Computed values

Within r²SCAN+D3(BJ), ZnTe (space group R3m) (remark: doubtful: it includes the strain energy of another functional's geometry) is found to have an E − EWZ of -5.65 meV/atom.
Hf2NbMoN4 (space group P3m1) (+1.6% biaxial strain in the (0001) plane) was studied in DFT-PBE, where its lattice parameter along the a axis equals 3.054 Å, its c-axis lattice parameter equals 11.41 Å, its mass per unit volume equals 10.84 g/cc, its average distance from each atom to its closest neighbor equals 2.256 Å, its shortest Hf–X distance (X in the first shell) equals 2.255 Å and its maximum distance from Hf to its first-shell neighbors equals 2.292 Å.